Ag substituting for Ni (site 3 of 3) in Ca2IrNi4Sb3 (C222) (1 in 12) was studied in HISS, where its average DOS within approximately ±0.4 eV of the Fermi level equals 0.493 states/eV per atom. Within GGA-PBEsol, a neutral Y vacancy in Y2RuCoSi2 (P-4m2) (24-atom cell, from the pure elements) is found to have a formation energy E$_{f}$ of 3.58 eV. BaPbCu$_{4}$O$_{4}$ (No. 119) was studied in PBEsol+U (remark: doubtful: it includes the strain energy of another functional's geometry), where its E$_{mix}$ (ref. BaCu$_{2}$O$_{2}$ and PbCu$_{2}$O$_{2}$, both I41/amd) equals -6.601 meV atom⁻¹. NbSe$_{5}$ (No. 63) was studied in r²SCAN (remark: doubtful: it includes the strain energy of another functional's geometry), where its heat of formation equals -0.48 eV atom⁻¹. Within r²SCAN, Sn$_{4}$Ge$_{3}$C (No. 8) is found to have a heat of formation of 0.33 eV atom⁻¹. The (11-20) surface of CoNi4Cu3 (P3m1) (3.7 Å film) was studied in SOGGA, where its average DOS within approximately ±0.2 eV of the Fermi level equals 1.239 states/eV per atom, its near-E$_{F}$ spin polarization equals -67.70 % and its maximum local spin moment equals 1.943 μB. WPt$_{2}$Cu (No. 65) was studied in HSE, where its average DOS within approximately ±0.4 eV of the Fermi level equals 0.347 states/eV per atom. A Tl-for-In substitution (Tl$_{In}$) (4-fold site) in brownmillerite Ba$_{2}$In$_{2}$O$_{5}$ (1 in 8) was studied in vdW-DF2 (remark: doubtful: it includes the strain energy of another functional's geometry), where its energy of substitution equals 2.15 eV. MgZn$_{2}$SSe$_{2}$ (No. 156) was studied in optPBE-vdW (remark: doubtful: it includes the strain energy of another functional's geometry), where its heat of formation equals -0.97 eV atom⁻¹. A S-for-Cl substitution (S$_{Cl}$) (site 2 of 2) in ordered CsCl$_{0.75}$Br$_{0.25}$ (No. 65) (1 in 12) was studied in DD-r2SCANH (remark: doubtful), where its computed max. energy gap near E$_{F}$ equals 4.669 eV. Within r²SCAN, a (11$\bar{2}$0)-oriented slab of CaCu$_{2}$Al (about 10 Å thick, with Si for the outermost Al) is found to have an average DOS within approximately ±0.2 eV of the Fermi level of 0.416 states/eV per atom. A Re-for-Mn substitution (Re$_{Mn}$) in MnPdCu$_{4}$ (No. 216) (1 in 4) was studied in v2-sregTM, where its average DOS within approximately ±0.4 eV of the Fermi level equals 0.488 states/eV per atom, its near-E$_{F}$ spin polarization equals -15.57 %, its net spin magnetisation per cell equals 13.15 μB and its maximum local spin moment equals 3.952 μB. Within r2SCAN+D4, neutral interstitial Na (Na$_{i}$) in NaAlP$_{2}$S$_{6}$ (No. 43) (40-atom cell) (remark: doubtful) is found to have a net spin magnetisation per cell of 0.500 μB and a maximum local spin moment of 0.044 μB. WTlO4 (Cmmm) was studied in WC, where its average DOS within approximately ±0.4 eV of the Fermi level equals 0.298 states/eV per atom. Within GGA-PBEsol, a (10$\bar{1}$0)-oriented slab of Zr$_{3}$Ir$_{2}$PdAl$_{3}$ (about 12 Å thick (on the ordered crystal's own axes), with Hf for the outermost Zr) is found to have an average DOS within approximately ±0.2 eV of the Fermi level of 0.653 states/eV per atom. the Rh2O3(II)-type Ga$_{2}$O$_{3}$ (010) surface (5.0 Å film) was studied in r2SCAN+D3(BJ)-ATM, where its valence band maximum below the vacuum level equals 6.77 eV.